Simulation summary

Q: What does HSE06 ΔSCF on r²SCAN geometries give for O on the N site in c-boron nitride (charge +1, atom: B with 3 N at 1.53 Å and 1 O at 1.65 Å, 1.6 Å from the defect) (remark: such values missed their lab check, which had only other elements)?
A: The core-level B 1s binding-energy shift (relative to the perfect crystal) is 1.71 eV.

Q: What does HSE06 ΔSCF on r²SCAN+rVV10 geometries give for a B atom (in B2H6; bonded to 4 H, and to Zr of the surface) of reacted B2H6 (rearranged) on bare, unpassivated (-111) surface of the monoclinic polymorph of ZrO$_2$ (surface coverage 0.75 nm⁻²) (remark: not checked against measurements; other products may be lower)?
A: The core-level B 1s binding-energy shift (relative to B bonded to 4 H and B in gaseous B2H6) is -3.35 eV.

Task: estimate the r²SCAN ΔSCF result for C on the As site in cubic boron arsenide (charge -1, atom: B with 1 C at 1.73 Å and 3 As at 2.14 Å, 1.7 Å from the defect) (remark: such values missed their lab check, which had only other elements).
Answer: core-level B 1s binding-energy shift (relative to the perfect crystal) -0.13 eV, initial-state part of the B 1s shift (relative to the perfect crystal) -0.18 eV and final-state (screening) part of the B 1s shift (relative to the perfect crystal) 0.05 eV

Task: estimate the PBEsol ΔSCF on r²SCAN+rVV10 geometries result for a B atom (in BF2; bonded to 2 F, and to Si of the surface) of reacted BF3 (split into BF2 (on Si) and F (on Si)) on Si(100)-p(2×2) (clean, buckled dimers) (surface coverage 0.85 nm⁻²) (remark: not checked against measurements; other products may be lower; less sure, as electrons probably drifted into a level that the hole pulls down).
Answer: core-level B 1s binding-energy shift (relative to B bonded to 3 F in gaseous BF3) -5.32 eV

Q: What does HSE06 ΔSCF on r²SCAN+rVV10 geometries give for a B atom (in BCl2; bonded to 2 Cl, and to Ge of the surface) of reacted BCl3 (split into BCl2 (on Ge) and Cl (on Ge)) on Ge(100)-p(2×2) (clean, buckled dimers) (surface coverage 0.78 nm⁻²) (remark: not checked against measurements; other products may be lower; less sure, as electrons probably drifted into a level that the hole pulls down)?
A: The core-level B 1s binding-energy shift (relative to B bonded to 3 Cl in gaseous BCl3) is -4.00 eV.

Q: What does PBEsol ΔSCF on r²SCAN+rVV10 geometries give for a B atom (in BCl; bonded to Cl, and to 4 Mo of the surface) of reacted BCl3 (split into BCl (on Mo) and 2 × Cl (on Mo)) on adsorbate-free Mo(110) (surface coverage 0.89 nm⁻²) (remark: not checked against measurements; other products may be lower)?
A: The core-level B 1s binding-energy shift (relative to B bonded to 3 Cl in gaseous BCl3, after adding the adsorbate-free surface's work function) is -6.39 eV.

Task: estimate the r²SCAN ΔSCF on r²SCAN+rVV10 geometries result for a B atom (in BCl3HHfO2; bonded to 2 O, and to O of the surface) of the adsorbed product of the step B-O-H* + HfCl4 → B-O-HfCl3* + HCl (earlier: BCl3 binds at O-H and loses Cl as HCl, then H2O replaces the grafted group's Cl with OH, releasing HCl (twice)) on α-cristobalite SiO$_2$(101) surface with 4.9 single silanol groups per nm² (surface coverage 0.61 nm⁻²) (remark: not checked against measurements; the product may have lower forms).
Answer: core-level B 1s binding-energy shift (relative to B bonded to 3 Cl in gaseous BCl3) -1.12 eV, initial-state part of the B 1s shift (relative to B bonded to 3 Cl in gaseous BCl3) -1.17 eV and final-state (screening) part of the B 1s shift (relative to B bonded to 3 Cl in gaseous BCl3) 0.05 eV

Task: estimate the r²SCAN ΔSCF on r²SCAN+rVV10 geometries result for a B atom (in BF2; bonded to 2 F, and to Si of the surface) of reacted BF3 (split into BF2 (on Si) and F (on Si)) on pristine (010) facet of Pnma NiSi (smallest lattice constant b) (surface coverage 0.89 nm⁻²) (remark: not checked against measurements; the thin slab distorts; the surface is metastable, as it has a lower form; other products may be lower).
Answer: core-level B 1s binding-energy shift (relative to B bonded to 3 F in gaseous BF3, after adding the adsorbate-free surface's work function) -6.50 eV, initial-state part of the B 1s shift (relative to B bonded to 3 F in gaseous BF3, after adding the adsorbate-free surface's work function) -1.62 eV and final-state (screening) part of the B 1s shift (relative to B bonded to 3 F in gaseous BF3, after adding the adsorbate-free surface's work function) -4.88 eV

Task: estimate the r²SCAN ΔSCF on r²SCAN+rVV10 geometries result for a B atom (in BH; bonded to H, and to 3 Ir of the surface) of reacted BH3 (split into BH (on Ir) and 2 × H (on Ir)) on adsorbate-free Ir(111) (surface coverage 0.98 nm⁻²) (remark: not checked against measurements; other products may be lower).
Answer: core-level B 1s binding-energy shift (relative to B bonded to 3 H in gaseous BH3, after adding the adsorbate-free surface's work function) -3.84 eV, initial-state part of the B 1s shift (relative to B bonded to 3 H in gaseous BH3, after adding the adsorbate-free surface's work function) 1.25 eV and final-state (screening) part of the B 1s shift (relative to B bonded to 3 H in gaseous BH3, after adding the adsorbate-free surface's work function) -5.09 eV

Q: What does HSE06 ΔSCF on r²SCAN geometries give for B on Al's site next to interstitial N in wurtzite AlN [P63mc] (charge -1, atom: B with 4 N at 1.47 to 1.70 Å, part of the defect) (remark: such values missed their lab check, which had only other elements)?
A: The core-level B 1s binding-energy shift (relative to B on Al's site at charge 0) is -1.44 eV.

Task: estimate the PBEsol ΔSCF on r²SCAN geometries result for a complex of H at an interstitial site and B on the Si site in 4H-silicon carbide [P6$_3$mc, hexagonal] (4H polytype, charge 0, on the Si site with 4 C at 1.89 to 1.90 Å, atom: B with 3 C at 1.65 Å, part of the defect) (remark: such values missed their lab check, which had only other elements).
Answer: core-level B 1s binding-energy shift (relative to B on Si's site at charge -1) 0.96 eV

Task: estimate the RPBE ΔSCF on r²SCAN+rVV10 geometries result for a B atom (in BCl2; bonded to 2 Cl, and to 3 Ru of the surface) of the adsorbed product of the step BCl3 → BCl2* + Cl* on bare Ru(0001) (coverage 0.99 per nm²) (remark: not checked against measurements; the product may have lower forms).
Answer: core-level B 1s binding-energy shift (relative to B bonded to 3 Cl in gaseous BCl3, after adding the adsorbate-free surface's work function) -4.70 eV

Task: estimate the r²SCAN ΔSCF on r²SCAN+rVV10 geometries result for a B atom (bonded to 3 F, and to O of the surface) of intact adsorbed BF3 on α-Al$_2$O$_3$ (0001) (hydroxylated, bridging OH: 15.3 nm⁻²) (surface coverage 0.73 nm⁻²) (remark: not checked against measurements).
Answer: core-level B 1s binding-energy shift (relative to B bonded to 3 F in gaseous BF3) -4.13 eV, initial-state part of the B 1s shift (relative to B bonded to 3 F in gaseous BF3) -1.96 eV and final-state (screening) part of the B 1s shift (relative to B bonded to 3 F in gaseous BF3) -2.17 eV

Q: What does r²SCAN ΔSCF on r²SCAN+rVV10 geometries give for a B atom (in B2H6; bonded to 3 H, and to O of the surface) of reacted B2H6 (rearranged) on hydroxylated monoclinic HfO2(-111), with 2.3 terminal OH and 2.3 bridging OH per nm² (coverage 0.76 per nm²) (remark: not checked against measurements; other products may be lower)?
A: The core-level B 1s binding-energy shift (relative to B bonded to 4 H and B in gaseous B2H6) is -1.18 eV, the initial-state part of the B 1s shift (relative to B bonded to 4 H and B in gaseous B2H6) is 0.57 eV and the final-state (screening) part of the B 1s shift (relative to B bonded to 4 H and B in gaseous B2H6) is -1.75 eV.

Q: What does r²SCAN ΔSCF on r²SCAN+rVV10 geometries give for a B atom (bonded to 3 Cl, and to O of the surface) of intact adsorbed BCl3 on O-terminated TiN(111) (1 ML of O on the sites of the next N layer, with H on one third of the O atoms) (surface coverage 1.08 nm⁻²) (remark: not checked against measurements; an idealized termination)?
A: The core-level B 1s binding-energy shift (relative to B bonded to 3 Cl in gaseous BCl3, after adding the adsorbate-free surface's work function) is -3.43 eV, the initial-state part of the B 1s shift (relative to B bonded to 3 Cl in gaseous BCl3, after adding the adsorbate-free surface's work function) is -1.41 eV and the final-state (screening) part of the B 1s shift (relative to B bonded to 3 Cl in gaseous BCl3, after adding the adsorbate-free surface's work function) is -2.02 eV.

Task: estimate the HSE06 ΔSCF on r²SCAN geometries result for B on Ge's site next to P on Ge's site in zinc-blende SiGe [F-43m] (an ordered alloy, charge 0, atom: B with 4 Si at 2.08 to 2.11 Å, part of the defect) (remark: such values missed their lab check, which had only other elements; one k-point can split like atoms by about 0.3 eV).
Answer: core-level B 1s binding-energy shift (relative to B on Ge's site at charge -1) 0.35 eV

Task: estimate the PBEsol ΔSCF on r²SCAN geometries result for a complex of H at an interstitial site and B on the Si site in beta-silicon nitride [P6$_3$/m, hexagonal] (charge 0, atom: B with 3 N at 1.47 to 1.52 Å, part of the defect) (remark: such values missed their lab check, which had only other elements).
Answer: core-level B 1s binding-energy shift (relative to B on Si's site at charge -1) 0.52 eV

Q: What does PBEsol ΔSCF on r²SCAN+rVV10 geometries give for a B atom (in BCl; bonded to Cl, and to 2 O of the surface) of reacted BCl3 (split into BCl (on O) and 2 × Cl (on Zn)) on hydroxylated wurtzite ZnO(0001) (5.6 bridging OH/nm²) (surface coverage 0.92 nm⁻²) (remark: not checked against measurements; the slab has an unscreened polarization field; other products may be lower)?
A: The core-level B 1s binding-energy shift (relative to B bonded to 3 Cl in gaseous BCl3) is -4.17 eV.

Task: estimate the r²SCAN ΔSCF on r²SCAN+rVV10 geometries result for a B atom (in BF2; bonded to 2 F, and to Co of the surface) of reacted BF3 (split into BF2 (on Co) and F (on Si)) on pristine CoSi$_2$(111) terminated by a complete Si–Co–Si triple layer (surface coverage 0.91 nm⁻²) (remark: not checked against measurements; other products may be lower).
Answer: core-level B 1s binding-energy shift (relative to B bonded to 3 F in gaseous BF3, after adding the adsorbate-free surface's work function) -6.26 eV, initial-state part of the B 1s shift (relative to B bonded to 3 F in gaseous BF3, after adding the adsorbate-free surface's work function) -1.13 eV and final-state (screening) part of the B 1s shift (relative to B bonded to 3 F in gaseous BF3, after adding the adsorbate-free surface's work function) -5.13 eV

Q: What does HSE06 ΔSCF on r²SCAN+rVV10 geometries give for a B atom (in B2H5; bonded to 4 H and B) of reacted B2H6 (split into B2H5 (on O) and H (on Ga)) on am-InGaZnO$_4$ with a surface OH concentration of 6.9 per nm² (surface coverage 0.86 nm⁻²) (remark: not checked against measurements; one small patch, and a learned potential made the glass; the surface is metastable, as it has a lower form; other products may be lower)?
A: The core-level B 1s binding-energy shift (relative to B bonded to 4 H and B in gaseous B2H6) is -2.00 eV.

Q: What does r²SCAN ΔSCF give for a complex of a vacant Ga site and B on the Ga site in wurtzite gallium nitride [P6$_3$mc, hexagonal] (charge -3, atom: B with 4 N at 1.50 to 1.72 Å, part of the defect) (remark: such values missed their lab check, which had only other elements)?
A: The core-level B 1s binding-energy shift (relative to B on Ga's site at charge 0) is -1.48 eV, the initial-state part of the B 1s shift (relative to B on Ga's site at charge 0) is -1.52 eV and the final-state (screening) part of the B 1s shift (relative to B on Ga's site at charge 0) is 0.04 eV.

Task: estimate the r²SCAN ΔSCF on r²SCAN+rVV10 geometries result for a B atom (in BCl; bonded to Cl, and to 3 Co of the surface) of reacted BCl3 (split into BCl (on Co) and 2 × Cl (on Co)) on adsorbate-free Co(0001) (surface coverage 1.19 nm⁻²) (remark: not checked against measurements; other products may be lower).
Answer: core-level B 1s binding-energy shift (relative to B bonded to 3 Cl in gaseous BCl3, after adding the adsorbate-free surface's work function) -5.90 eV, initial-state part of the B 1s shift (relative to B bonded to 3 Cl in gaseous BCl3, after adding the adsorbate-free surface's work function) -1.99 eV and final-state (screening) part of the B 1s shift (relative to B bonded to 3 Cl in gaseous BCl3, after adding the adsorbate-free surface's work function) -3.91 eV